Computed values

Q: What does r2SCAN+rVV10 give for initially bare anatase TiO2(001), after adsorbing 1.6 HCl per nm² (1.28 nm² cell) (remark: a rebuilt layer, which a real surface needn't reach; from a provisional projection; the starting surface has a lower form)?
A: The initial mean ICOHP of intact O–Ti backbonds, surface O later bonded to 1 added H is -7.91 eV and the average O-Ti back-bond ICOHP after surface modification (unbroken bonds, surface O with 1 added H) is -7.27 eV.